Simulation summary

HSE06 on r2SCAN+rVV10 geometries predicts that Gd-doped Pbcn HfO2 (6.25 cat.% Gd) with compensating O vacancies on 1.56% of O sites (Hf30Gd2O63 SQS supercell, one configuration, matched to the polar phase's (001) plane at -3% biaxial strain, own lowest-energy orientation) (remark: not checked against measurements) has an energy relative to the polar Pca21 film of -43.8 meV per formula unit.
r2SCAN meta-GGA gives orthorhombic HfSi2 (Cmcm) (C49 (axes c < a < b), (010)-plane shear along [100], relaxed shear with all other stresses zero) a stiffness of the softest long-wavelength acoustic wave (at 17.5% shear strain) of 19.4 GPa.
LAK on r2SCAN geometries predicts that a Ga atom (with a share of the trapped electrons; neighbours O at 1.91, 1.92 and 1.98 Å; nearest metal Ga at 2.60 Å; 1.38 Å from the defect) at an O vacancy (charge 0; the missing O was bonded to 3 Ga; nearest metals Ga at 1.4 Å, Ga at 1.6 Å, Ga at 2.0 Å, Ga at 2.8 Å and Zn at 3.1 Å) in gallium zinc oxide (amorphous, 5 Ga per 1 Zn) (remark: such values missed their lab check; a learned potential made the glass) has a quadrupole coupling C_Q of ⁷¹Ga of -17.8 MHz and a field-gradient asymmetry η of 0.57.
r2SCAN on HSE06 geometries gives C at the O position (C_O) in hexagonal La2O3 (charge 0, spin 1, on the O site with 6 La at a mean 2.73 Å, about C2h symmetry, nucleus: O with 4 La at 2.34 to 2.44 Å, 5.08 Å from the atom with the most spin, mean of 2 alike) a quadrupole coupling eQVzz/h of ¹⁷O of -0.46 MHz and a net spin on the atom (in its Voronoi cell) of 0.006 electrons.
r2SCAN+rVV10 on r2SCAN geometries predicts that an extra Ni atom in hydrogenated amorphous carbon (a-C:H) with 36% H (Fermi level at mid-gap) (remark: not checked against measurements; the glass is a bond-switching model) has a most stable charge state of 0.00 e.
RPBE gives interfacial Ge in the Mo(110)/Si3N4(0001) coincidence interface (beta polymorph of Si3N4) (area per solute 1.05 nm², supercell with 15:2 surface cells, rotation angle 19.5°, in-plane strains in Si3N4 of 3.6% and 1.5%) (remark: the same calculation in r2SCAN missed its lab check; an idealized interface, with no sites tried inside the Si3N4; the fracture surfaces are metastable; the parted face has a broken bond, near which the guest sits; includes a transfer of charge that parted faces wouldn't have) a Rice-Wang change in the work of separation per solute atom (negative if embrittling) (solute on the Si3N4 fracture surface) of -0.49 eV.
PBE0-D3(BJ)/SMD//B3LYP-D4 gives the aqueous cleavage of the Hf-O bond of HfF3-OHf(OH)3 (a cluster model of HfO2) by HF (3 further explicit waters, etchant at 1 mol/L, a path on which the metal first binds the new group) (remark: this method missed its lab check; includes the metal's uptake of water; the metal may hold too few waters; forms with a further bridge, which can be much lower, were left out) a Gibbs energy of the reactant complex relative to the separated reactants (25 °C) of -88.2 kJ/mol, a Gibbs energy of the first transition state relative to the separated reactants (Hf-F forms and H transfer, 25 °C) of -60.0 kJ/mol, a Gibbs energy of the intermediate relative to the separated reactants (with the bond whole and a new group other than water on the metal, 25 °C) of -141.1 kJ/mol, a Gibbs energy of the second transition state relative to the separated reactants (Hf-O breaks, 25 °C) of -82.8 kJ/mol and a Gibbs energy of the product complex relative to the separated reactants (25 °C) of -107.4 kJ/mol.
r2SCAN meta-GGA gives an O atom (neighbours Ga at 1.84 Å (which has 4 O), Zn at 1.91 Å (4 O), In at 2.15 Å (5 O)) in amorphous indium gallium zinc oxide with an atomic ratio of In:Ga:Zn = 1:2:1 (quenched structure 6, no defects) (remark: not checked against measurements; a learned potential made the glass) an initial-state O 1s binding-energy shift (relative to its element's mean in the defect-free film) of 0.06 eV.
ωB97X-D3(BJ) predicts that the Ta(CH3)3Cl2···Al(CH3)2Cl product complex formed by gas-phase ligand exchange between Ta(CH3)2Cl3 and Al(CH3)3 (singlet state) has a Al-Cl distance (bond that the reaction forms) of 2.26 Å and a Al-Cl Mayer bond order (bond that the reaction forms) of 0.68.
r2SCAN on HSE06 geometries predicts that the Ta-In pair (Ta_Hf–In_Hf) in baddeleyite-type HfO2 (q = +1, S = 1/2, approximately C1 symmetry) has a net spin on all the Hf atoms of -0.04 electrons, a net spin on all the In atoms of 0.00 electrons, a net spin on all the O atoms of 1.05 electrons and a net spin on all the Ta atoms of 0.00 electrons.
r2SCAN+rVV10 predicts that a single Ir adatom on monolayer 1T-HfS2 (remark: this method missed its lab check on barriers; a lower route may have been missed) has a hopping diffusion barrier in the easiest direction of 0.450 eV.
r2SCAN + T-matrix and Boltzmann transport predicts that K at the Si position (K_Si) in β-Si3N4 (P63/m) (charge state -3, off-site K (interstitial–vacancy-like), free-carrier scattering neglected, defect concentration 1×10²⁰ cm⁻³, directionally averaged) (remark: this method missed its lab check on dopants that give free carriers; the defect's scattering is probably a little low; this method makes the pure crystal's conductivity far too high; a defect's relative effect may be much too large; rough, as a distortion around the defect is nearly unstable) has a reduction of the lattice thermal conductivity at 300 K of 62 %.
CCSD(T)//ωB97X-D3(BJ) gives e + CHF2CF2CHF2 → F + CHF2CFCHF2+ + 2e (dissociative ionization, gas phase) (parent molecule: 1,1,2,2,3,3-hexafluoropropane) a thermochemical threshold energy at 0 K of 14.45 eV.
TASK on r2SCAN geometries predicts that In_Cd-doped wurtzite CdS (P63mc, 2.78% of Cd sites, 5.5×10²⁰ cm⁻³) (non-SOC calculation, ordered array of charge-neutral dopants, undoped r2SCAN+rVV10 cell parameters) (remark: not checked against measurements) has a number of free electrons per dopant of 1.
TASK gives interstitial hydrogen near the SiO2-on-Si0.5Ge0.5(001) interface, Si0.5Ge0.5 strained to Si (in Si0.5Ge0.5, 4.0 Å from interface 2, bonds to 2 Si in charge state +1, to 1 Si in charge state -1) (remark: one site in one model; shallow levels aren't counted; its depth differs with its charge) a stable charge with the Fermi level at the VBM of Si0.5Ge0.5 of 1 e and a stable charge with the Fermi level at the CBM of Si0.5Ge0.5 of -1 e.
r2SCAN meta-GGA predicts that a Ga atom (bonded to 4 O; 2.71 Å from the defect) at interstitial H (charge -1; as a hydroxyl; nearest metals Ga at 2.5 Å, Zn at 2.5 Å, Ga at 2.5 Å, Ga at 2.7 Å and Ga at 2.8 Å) in gallium zinc oxide (amorphous, 2 Ga per 1 Zn) (remark: such values missed their lab check; a learned potential made the glass; metals trap two of the electrons) has a quadrupole coupling C_Q of ⁷¹Ga of -13.8 MHz and a field-gradient asymmetry η of 0.39.